Crystal  Space group  Case  Functional  Result
W2GaCuO8  P2  (001)-plane biaxial strain: -1.5%  DFT (PBEsol)  cell volume per atom 10.4 Å³/atom
ZrTi2Si2Ge  Cmmm  at 10 GPa  DFT-LDA  electronic density of states near the Fermi level (within about 0.2 eV) 0.520 states/eV per atom